DFT results

Formula; Space group; System; Method; Remark; Result
AgYS2(11-20) slab; P3m1, no. 156; 4.0 Å film; vdW-DF3-opt1; doubtful: it includes the strain energy of another functional's geometry; surface energy per unit area 0.64 J m⁻²
Ga4In2As3Sb3(10-10) slab; P31m, no. 157; 19.1 Å film; PET-OMat-S+D3(BJ) (machine-learned potential); -; surface energy per unit area 0.61 J m⁻²
dihafnium sulfide; P6_3/mmc, no. 194; -; GGA-PBEsol; -; electronic density of states near the Fermi level (within about 0.2 eV) 0.415 states/eV per atom
ordered Sr2PtCd3Al0.5Ga3.5; I-42m, no. 121; -; PET-MAD-S 1.6 (machine-learned potential); -; V/N 22.5 A^3/atom
ordered W0.75Mo0.25; I4/mmm, no. 139; neutral missing W atom (v_W) (site 3 of 3), 32-atom cell; GGA-PBEsol; -; electronic density of states near the Fermi level (within about 0.4 eV) 0.539 states/eV per atom
ZnCu2I4(101) slab; I-42m, no. 121; 10.6 Å film; r2SCAN+D3(BJ)-ATM; -; surface energy per unit area 0.21 J m⁻²
GaZn2La3; P4/mmm, no. 123; Ag atom occupying a Zn lattice site (Ag_Zn), 1 in 8; MGGAC; -; electronic density of states near the Fermi level (within about 0.4 eV) 0.868 states/eV per atom
BiSnAu(11-20) slab; P3m1, no. 156; 4.2 Å film; r2SCAN-L; -; workfunction 4.34 eV
Mn2YSi2; I4/mmm, no. 139; Ga atom occupying a Si lattice site (Ga_Si), 25% Ga; GGA-PBEsol; -; "unit cell dimension a 3.863 Å; c-axis length 10.39 Å; mean dopant-site bond length (CN = 5) 2.435 Å; atomic volume change ΔΩ/Ω0 2.614 %"
In3B2PAs4(100) slab; Imm2, no. 44; 7.6 Å film; r2SCAN+SOC; -; workfunction 4.52 eV
Pt3La3P2; -; (001) film, about 8 Å thick (on the ordered crystal's own axes); optB86b-vdW; -; workfunction 3.99 eV
InB4Sb5; Cm, no. 8; neutral In-on-Sb antisite (In_Sb) (next to 3 B), 30-atom cell; GGA-PBEsol; -; "average displacement of first-nearest-neighbor atoms away from the defect site 0.068 Å; max. displacement of host atoms 0.246 Å"
Zn2MgS2Se(100) slab; Imm2, no. 44; 7.8 Å film; GGA-PBEsol; -; VBM depth below vacuum 6.01 eV
Ru2LaSiP; Fmm2, no. 42; -; GGA-PBEsol; -; calculated Eg 0.00 eV
orthorhombic Cu2ZnSiSe4; -; boron-for-zinc substitution, 1/4 substitution; SG4; doubtful: it includes the strain energy of another functional's geometry; substitution energy 2.84 eV
MoHf10Ge5; Pm, no. 6; middle pair; HISS; -; electronic density of states near the Fermi level (within about 0.4 eV) 0.465 states/eV per atom